First-principles data

Calculations on C13H19N3S2 in P-1 with r²SCAN+rVV10 yield an electron occupation of the 3p subshell per sulfur atom of 4.1 and a band center ε_3p − E_VBM of occupied S states of -2.84 eV. Calculations on Ba3Ga8Sn3 in C2/m with DFT (r2SCAN) yield an electron occupation of the 5p subshell per barium atom of 5.9, an occupied Ba 5p band center relative to the Fermi level of -13.88 eV, an electron occupation of the 4s subshell per gallium atom of 1.3, an occupied Ga 4s band center relative to the Fermi level of -5.91 eV, an electron occupation of the 4p subshell per gallium atom of 2.1 and an occupied Ga 4p band center relative to the Fermi level of -3.22 eV. With DFT (r2SCAN), we obtain for LaAc(BO3)2 in C2/c an electron occupation of the 5d subshell per lanthanum atom of 1.1, a band center ε_5d − E_VBM of occupied La states of -3.04 eV, an electron occupation of the 4f subshell per lanthanum atom of 0.2, a band center ε_4f − E_VBM of occupied La states of -1.90 eV, an electron occupation of the 6d subshell per actinium atom of 1.0 and a band center ε_6d − E_VBM of occupied Ac states of -2.75 eV. With DFT (r2SCAN), we obtain for CaS4Tm2 in Pnma an electron occupation of the 5d subshell per thulium atom of 1.8, an electron occupation of the 3p subshell per sulfur atom of 4.9 and a band center ε_3p − E_VBM of occupied S states of -1.98 eV. With r²SCAN+rVV10, we obtain for Ba5Bi2Sb in Pbam an electron occupation of the 5s subshell per antimony atom of 1.8, an occupied Sb 5s band center relative to the Fermi level of -8.87 eV, an electron occupation of the 5p subshell per antimony atom of 4.9 and an occupied Sb 5p band center relative to the Fermi level of -2.11 eV. With DFT (r2SCAN), we obtain for AgGaIrLa2 in P21/m an electron occupation of the 5d subshell per lanthanum atom of 2.1, an occupied La 5d band center relative to the Fermi level of -2.25 eV, an electron occupation of the 4f subshell per lanthanum atom of 0.2, an occupied La 4f band center relative to the Fermi level of -1.91 eV, an electron occupation of the 5d subshell per iridium atom of 8.0 and an occupied Ir 5d band center relative to the Fermi level of -2.69 eV. Calculations on La5NSe4 in I4/mmm with r²SCAN+rVV10 yield an electron occupation of the 5d subshell per lanthanum atom of 1.8, an occupied La 5d band center relative to the Fermi level of -2.82 eV, an electron occupation of the 4f subshell per lanthanum atom of 0.2, an occupied La 4f band center relative to the Fermi level of -2.46 eV, an electron occupation of the 2p subshell per nitrogen atom of 4.0 and an occupied N 2p band center relative to the Fermi level of -2.70 eV. With DFT (r2SCAN), we obtain for ZrPdCu2 in Cmcm an electron occupation of the 4d subshell per zirconium atom of 3.2, an occupied Zr 4d band center relative to the Fermi level of -2.93 eV, an electron occupation of the 4d subshell per palladium atom of 9.3, an occupied Pd 4d band center relative to the Fermi level of -3.81 eV, an electron occupation of the 3d subshell per copper atom of 9.7 and an occupied Cu 3d band center relative to the Fermi level of -3.45 eV. With DFT (r2SCAN), we obtain for FGeLaMg in P4/nmm an electron occupation of the 5d subshell per lanthanum atom of 1.6, a band center ε_5d − E_VBM of occupied La states of -3.70 eV, an electron occupation of the 4f subshell per lanthanum atom of 0.2, a band center ε_4f − E_VBM of occupied La states of -2.60 eV, an electron occupation of the 4s subshell per germanium atom of 1.5 and a band center ε_4s − E_VBM of occupied Ge states of -8.28 eV. Calculations on LaPdAl in Pbcm with DFT (r2SCAN) yield an electron occupation of the 3p subshell per aluminum atom of 2.1 and an occupied Al 3p band center relative to the Fermi level of -2.60 eV. With r²SCAN+rVV10, we obtain for Rb2Mn2C12O12·2H2O in P21/c an electron occupation of the 2p subshell per carbon atom of 2.1, a band center ε_2p − E_VBM of occupied C states of -6.57 eV, an electron occupation of the 2p subshell per oxygen atom of 4.8 and a band center ε_2p − E_VBM of occupied O states of -4.97 eV. Calculations on Ba4O12V3Zr in C2 with r²SCAN+U yield an electron occupation of the 2p subshell per oxygen atom of 5.0 and a band center ε_2p − E_VBM of occupied O states of -3.56 eV. Calculations on Au2MoNi in P4mm with DFT (r2SCAN) yield an electron occupation of the 4d subshell per molybdenum atom of 5.3, an occupied Mo 4d band center relative to the Fermi level of -2.70 eV, an electron occupation of the 3d subshell per nickel atom of 8.8, an occupied Ni 3d band center relative to the Fermi level of -1.96 eV, an electron occupation of the 5d subshell per gold atom of 9.7 and an occupied Au 5d band center relative to the Fermi level of -4.78 eV. Calculations on Al4Cu3PdY2 in P-4m2 with DFT (r2SCAN) yield an electron occupation of the 3p subshell per aluminum atom of 2.4 and an occupied Al 3p band center relative to the Fermi level of -2.77 eV. With DFT (r2SCAN), we obtain for Ca2Ga3Ir in P63/mmc an electron occupation of the 5d subshell per iridium atom of 8.2, an occupied Ir 5d band center relative to the Fermi level of -2.49 eV, an electron occupation of the 4s subshell per gallium atom of 1.2, an occupied Ga 4s band center relative to the Fermi level of -6.45 eV, an electron occupation of the 4p subshell per gallium atom of 2.6 and an occupied Ga 4p band center relative to the Fermi level of -2.92 eV. With DFT (r2SCAN), we obtain for Ag5CaO6Sb in P-31c an electron occupation of the 4d subshell per silver atom of 9.8, a band center ε_4d − E_VBM of occupied Ag states of -3.04 eV, an electron occupation of the 5s subshell per antimony atom of 0.7, a band center ε_5s − E_VBM of occupied Sb states of -8.68 eV, an electron occupation of the 5p subshell per antimony atom of 1.1 and a band center ε_5p − E_VBM of occupied Sb states of -5.38 eV. Calculations on B2Ir3La in P6/mmm with DFT (r2SCAN) yield an electron occupation of the 5d subshell per lanthanum atom of 2.2, an occupied La 5d band center relative to the Fermi level of -3.61 eV, an electron occupation of the 4f subshell per lanthanum atom of 0.3, an occupied La 4f band center relative to the Fermi level of -2.44 eV, an electron occupation of the 5d subshell per iridium atom of 7.8 and an occupied Ir 5d band center relative to the Fermi level of -3.66 eV. With DFT (r2SCAN), we obtain for GePSc2 in Cmcm an electron occupation of the 3d subshell per scandium atom of 1.9, an occupied Sc 3d band center relative to the Fermi level of -2.34 eV, an electron occupation of the 4s subshell per germanium atom of 1.4, an occupied Ge 4s band center relative to the Fermi level of -8.91 eV, an electron occupation of the 4p subshell per germanium atom of 3.1 and an occupied Ge 4p band center relative to the Fermi level of -2.98 eV. With DFT (r2SCAN), we obtain for FeMn2NSn in P4/mmm an electron occupation of the 3d subshell per manganese atom of 5.6, an occupied Mn 3d band center relative to the Fermi level of -3.09 eV, an electron occupation of the 3d subshell per iron atom of 6.6, an occupied Fe 3d band center relative to the Fermi level of -2.92 eV, an electron occupation of the 5s subshell per tin atom of 1.5 and an occupied Sn 5s band center relative to the Fermi level of -8.54 eV. With DFT (r2SCAN), we obtain for KGdP2O7·2H2O in P21/c an electron occupation of the 3p subshell per potassium atom of 6.0, a band center ε_3p − E_VBM of occupied K states of -11.01 eV, an electron occupation of the 5d subshell per gadolinium atom of 1.1, a band center ε_5d − E_VBM of occupied Gd states of -3.39 eV, an electron occupation of the 4f subshell per gadolinium atom of 7.1 and a band center ε_4f − E_VBM of occupied Gd states of -2.02 eV. Calculations on HgAuF5 in P-1 with r²SCAN+rVV10 yield an electron occupation of the 5d subshell per mercury atom of 9.9, a band center ε_5d − E_VBM of occupied Hg states of -4.20 eV, an electron occupation of the 5d subshell per gold atom of 8.6, a band center ε_5d − E_VBM of occupied Au states of -3.10 eV, an electron occupation of the 2p subshell per fluorine atom of 5.6 and a band center ε_2p − E_VBM of occupied F states of -3.07 eV. Calculations on NdTe3 in Cmcm with r²SCAN+rVV10 yield an electron occupation of the 5d subshell per neodymium atom of 2.1, an electron occupation of the 5s subshell per tellurium atom of 1.8, an occupied Te 5s band center relative to the Fermi level of -11.02 eV, an electron occupation of the 5p subshell per tellurium atom of 4.2 and an occupied Te 5p band center relative to the Fermi level of -2.62 eV. With DFT (r2SCAN), we obtain for CeMgAg in P-62m an electron occupation of the 5d subshell per cerium atom of 2.4, an occupied Ce 5d band center relative to the Fermi level of -1.55 eV, an electron occupation of the 4f subshell per cerium atom of 1.2, an occupied Ce 4f band center relative to the Fermi level of -0.43 eV, an electron occupation of the 4d subshell per silver atom of 9.8 and an occupied Ag 4d band center relative to the Fermi level of -5.32 eV. Calculations on AcCa2NSn in P4/mmm with r²SCAN+rVV10 yield an electron occupation of the 6d subshell per actinium atom of 2.1, an occupied Ac 6d band center relative to the Fermi level of -2.30 eV, an electron occupation of the 5f subshell per actinium atom of 0.4, an occupied Ac 5f band center relative to the Fermi level of -2.13 eV, an electron occupation of the 5s subshell per tin atom of 1.4 and an occupied Sn 5s band center relative to the Fermi level of -6.93 eV.